DFT results

1. W₂SeTe₃ [#164], neutral point defect Hᵢ, pure-element reservoirs, 48-atom supercell: SevenNet-l3i5 (machine-learned potential) (remark: doubtful: it includes the strain energy of another functional's geometry) formation energy E_f 1.16 eV
2. SrSn₂Te₃ [#164]: hybrid DFT (HSE06) atomic volume 34.2 A^3/atom
3. Rb2PdH4 [I4/mmm], (100) surface, 9.0 Å film: hybrid DFT (HSE06) electron affinity χ 1.74 eV
4. TiVInC [#186], neutral point defect Va_{In}, pure-element reservoirs, 32-atom supercell: r²SCAN+D3(BJ)-ATM (remark: doubtful: the cells may be in different spin or electronic states, so their differences needn't come from the stated change) formation energy E_f 2.16 eV
5. MoMn₂Ga [#123], point defect W_{Mo}, W doping level: 25%: DFT (LDA) electronic DOS in a window of about ±0.4 eV centered on the Fermi energy 1.113 states/eV per atom, maximum atom-resolved spin moment 0.001 μ_B
6. Rh₇Pt₅ [#12], point defect Au_{Pt} (next to 3 Pt and 9 Rh), Au doping level: 20%: DFT (r2SCAN) unit cell dimension a 11.65 angstrom, unit-cell edge length b 3.856 angstrom, unit-cell parameter c 8.692 angstrom, mean distance between the dopant and its 12 nearest neighbours 2.769 angstrom, ΔV_atom/V_atom 1.253 %
7. Y₂Ni₂Te [#187]: MS1 computed bandgap energy 0.00 eV
8. SrMg5O6 [C2/m]: rigid-ion Morse (force field) atomic volume 10.8 A^3/atom
9. (010) Y₂ScN₃ surface [#71], thickness t = 4.8 Å: hybrid DFT (HSE06) computed direct gap E_g,dir 1.575 eV
10. (112̄0) IrCo₃ surface [#187], thickness t = 6.4 Å: MACE-MPA-0 (machine-learned potential) specific surface energy 2.48 J m⁻²
11. (101) Pt₂Ni₃Al₅ surface [#123], thickness t = 11.6 Å: DFT-PBEsol computed bandgap energy 0.00 eV
12. (100) Li₃NbO₄ surface [#139], thickness t = 4.1 Å: hybrid DFT (HSE06) computed bandgap energy 5.17 eV
13. LaBiO2Te [I4mm], neutral Bi-on-La antisite, 25-atom cell, from the pure elements: hybrid DFT (HSE06) formation energy E_f 5.82 eV
14. PNF₂ [#36], point defect Sn_{P}, 1 out of 8: rVV10 total magnetization of the cell 1 μ_B, maximum atom-resolved spin moment 0.269 μ_B
15. (101) Ti₃Zn₂Ga surface [#123], thickness t = 8.1 Å: DFT (LDA) (remark: doubtful: it includes the strain energy of another functional's geometry) specific surface energy 2.29 J m⁻²
16. (101̄1) Ti₄C surface [#166], thickness t = 5.1 Å: r²SCAN+D3(BJ)-ATM (remark: doubtful: it includes the strain energy of another functional's geometry) specific surface energy 2.32 J m⁻²
17. Pt₄Au₅ [#139], neutral point defect Vac_{Au} (next to 6 Au and 6 Pt), supercell of 27 atoms: r²SCAN+rVV10+SOC electronic DOS in a window of about ±0.4 eV centered on the Fermi energy 0.754 states/eV per atom
18. (101̄0) UCoSn surface [#189], thickness t = 12.0 Å: DFT (LDA) net spin moment 0.65 μ_B/atom
19. CaAlB₃O₇ [#67], neutral point defect Vac_{Al}, supercell of 48 atoms: hybrid DFT (HSE06) computed widest DOS gap near the Fermi level E_F 4.520 eV, computed gap between the highest occupied and lowest unoccupied levels 0.000 eV, total magnetization of the cell 3 μ_B, maximum atom-resolved spin moment 0.616 μ_B
20. Ti2WNi [P4/mmm], neutral Ni-on-Ti antisite, 32-atom cell: hybrid DFT (HSE06) electronic DOS in a window of about ±0.4 eV centered on the Fermi energy 0.671 states/eV per atom
21. (110) Pt₃Ni₅ surface [#123], thickness t = 5.6 Å: DFT (r2SCAN) electronic DOS in a window of about ±0.2 eV centered on the Fermi energy 1.080 states/eV per atom, spin polarization ratio near the Fermi energy -75.23 %, maximum atom-resolved spin moment 1.027 μ_B
22. Zn₈SSe₇ [#156], point defect Cl_{Se} (site 3 of 7), 1 out of 21: DFT-PBEsol substitution energy E_sub 1.27 eV
23. FrCdP [#129]: hybrid DFT (HSE06) atomic volume 31.9 A^3/atom
24. Be2SSe [P-4m2], Te substituting for S, 1 in 16: DFT (LDA) (remark: doubtful: it includes the strain energy of another functional's geometry) substitution energy E_sub 2.06 eV